DFT results

MS2 predicts that Ti3HfN4 (Cmmm, #65) has a density of states within about 0.4 eV of the Fermi energy of 0.402 states/eV per atom. revPBE gives substitutional C on the N site in ZrN (P6_3/mmc, #194) (x_C = 25%) a density of states within about 0.4 eV of the Fermi energy of 0.280 states/eV per atom. PBE gives Mo2Nb3Ta (P-3m1, #164) a density of states within about 0.4 eV of the Fermi energy of 0.835 states/eV per atom. PBEsol predicts that NiFeC2O6 (R-3, #148) has a density of states within about 0.4 eV of the Fermi energy of 0.334 states/eV per atom, a spin polarization near the Fermi level of -99.33 %, a highest spin moment of any atom of 3.689 μB and an enthalpy of mixing ΔH_mix from the R-3c end members FeCO3 and NiCO3 of -10.60 meV per atom. PBEsol gives the neutral Zn vacancy in Zn2CuNi (Pmmm, #47) (32-atom supercell) a density of states within about 0.4 eV of the Fermi energy of 0.385 states/eV per atom. PBE gives VNiSi (P-62m) (remark: not the ground state) a density of states within about 0.4 eV of the Fermi energy of 0.947 states/eV per atom, a spin polarization near the Fermi level of 12.80 % and a highest spin moment of any atom of 0.574 μB. LDA predicts that In2Ni (I4/mcm, #140) has a density of states within about 0.4 eV of the Fermi energy of 0.520 states/eV per atom. PBEsol predicts that Al4Li5 (P-3m1, #164) has a density of states within about 0.4 eV of the Fermi energy of 0.164 states/eV per atom. PBE predicts that Pd4Si3Ge (Pm, #6) has a density of states within about 0.4 eV of the Fermi energy of 0.267 states/eV per atom. PBEsol gives substitutional Ni on the Co site (site 1 of 2) in Co2Li (P6_3/mmc, #194) (x_Ni = 4.17%) a density of states within about 0.4 eV of the Fermi energy of 1.012 states/eV per atom, a spin polarization near the Fermi level of -54.67 %, a net magnetic moment of the simulation cell (spin only) of 34.24 μB and a highest spin moment of any atom of 1.660 μB. r²SCAN predicts that 211 MAX phase AlNb2C has a density of states within about 0.4 eV of the Fermi energy of 0.339 states/eV per atom. r²SCAN predicts that TaWS3Se (P3m1) (remark: doubtful) has a density of states within about 0.4 eV of the Fermi energy of 0.333 states/eV per atom. vdW-DF-cx predicts that HfC (I4/mmm) (under +0.5% of biaxial strain in the (001) plane) (remark: doubtful) has a density of states within about 0.4 eV of the Fermi energy of 0.141 states/eV per atom. SCAN gives Ti8N5 (P-4m2, #115) a density of states within about 0.4 eV of the Fermi energy of 0.551 states/eV per atom. r²SCAN predicts that substitutional I on the S site (site 1 of 3) in a sheet of Sn2TaS3Se3 (site fraction 1/9) has a density of states within about 0.4 eV of the Fermi energy of 0.253 states/eV per atom. PBE predicts that substitutional In on the Al site in AlMg (R-3m, #166) (site fraction 1/16) has a density of states within about 0.4 eV of the Fermi energy of 0.433 states/eV per atom. PBEsol gives NiFe3B4 (Pm, #6) a density of states within about 0.4 eV of the Fermi energy of 0.653 states/eV per atom, a spin polarization near the Fermi level of -50.41 % and a highest spin moment of any atom of 0.895 μB. PBE gives Zn substituting for Al (6-fold site) in δ-Pd2Al3 (P-3m1) (1 in 18) a density of states within about 0.4 eV of the Fermi energy of 0.262 states/eV per atom. PBE predicts that Al substituting for Fe (site 1 of 3) in Fe3O4 (F-43m) (1 in 12) has a density of states within about 0.4 eV of the Fermi energy of 0.554 states/eV per atom, a spin polarization near the Fermi level of -59.05 %, a net magnetic moment of the simulation cell (spin only) of 30.9 μB and a highest spin moment of any atom of 3.945 μB. revPBE predicts that Sb3Se8 (R-3, #148) has a density of states within about 0.4 eV of the Fermi energy of 0.365 states/eV per atom. PBEsol predicts that Nb substituting for Cr in CrC (Fm-3m) (1 in 16) has a density of states within about 0.4 eV of the Fermi energy of 0.844 states/eV per atom, a spin polarization near the Fermi level of 41.80 %, a net magnetic moment of the simulation cell (spin only) of 19.66 μB and a highest spin moment of any atom of 1.427 μB. LDA gives a neutral Ag-on-Pb antisite defect in Pb2Ag5O6 (P-31m, #162) (26-atom supercell) a density of states within about 0.4 eV of the Fermi energy of 0.242 states/eV per atom. r²SCAN+rVV10 gives the neutral Se vacancy (site 2 of 3) in MoTaSe3Te (P3m1, #156) (24-atom supercell) (remark: doubtful: the average over energy may be far from the value at the Fermi level itself, and can even change the other way) a density of states within about 0.4 eV of the Fermi energy of 0.459 states/eV per atom. LDA gives substitutional Cd on the Ga site in Ga2InAu2 (P6_3/mmc, #194) (x_Cd = 25%) a density of states within about 0.4 eV of the Fermi energy of 0.354 states/eV per atom. PBEsol predicts that substitutional P on the C site in rock-salt ZrC (Fm-3m, #225) (site fraction 1/16) has a density of states within about 0.4 eV of the Fermi energy of 0.176 states/eV per atom. LDA predicts that Si3C (P-4m2) has a density of states within about 0.4 eV of the Fermi energy of 0.117 states/eV per atom. PBEsol predicts that substitutional O on the B site (site 3 of 3) in omega-WB2 (site fraction 1/32) has a density of states within about 0.4 eV of the Fermi energy of 0.308 states/eV per atom. revTPSS gives substitutional Hg on the Tl site in TlLi3Te3 (Pm-3m, #221) (site fraction 1/4) (remark: doubtful: the average over energy may be far from the value at the Fermi level itself, and can even change the other way) a density of states within about 0.4 eV of the Fermi energy of 0.363 states/eV per atom. rev-vdW-DF2 gives As substituting for Ge (site 3 of 3) in Si2CGe (P1) (1 in 6) a density of states within about 0.4 eV of the Fermi energy of 0.222 states/eV per atom. PBE gives FeB4 (Pnnm) (remark: doubtful) a density of states within about 0.4 eV of the Fermi energy of 0.324 states/eV per atom. PBEsol predicts that TaMo3N4 (P-6m2) has a density of states within about 0.4 eV of the Fermi energy of 0.331 states/eV per atom, an isotropic shear modulus μ (Hill approximation) of 241.0 GPa, a polycrystalline Young's modulus (Hill) of 595.3 GPa, an elastic stiffness constant C11 of 643.2 GPa, an elastic stiffness constant C12 of 206.7 GPa and an elastic stiffness constant C13 of 222.4 GPa. PBE gives VAlC2 (P3m1, #156) (+2% biaxial strain in the (0001) plane, indexed on the ordered cell) a density of states within about 0.4 eV of the Fermi energy of 0.352 states/eV per atom.